Calculated properties

| Formula | Space group | Case | Functional | Remark | Result |
|---|---|---|---|---|---|
| Mg₃Au | P6₃cm, No. 185 | Cu atom occupying an Au lattice site, on 1 of 6 sublattice sites | BLYP | doubtful: it includes the strain energy of another functional's geometry | substitution energy 1.5 eV |
| Co₂PtNi₃Al₆ | P2/m, No. 10 | (100) slab, 6.1 Å thick layer | HSE06 | doubtful | density of states within about 0.2 eV of the Fermi level 0.291 states/eV per atom; spin polarisation near the Fermi level 4.87 % |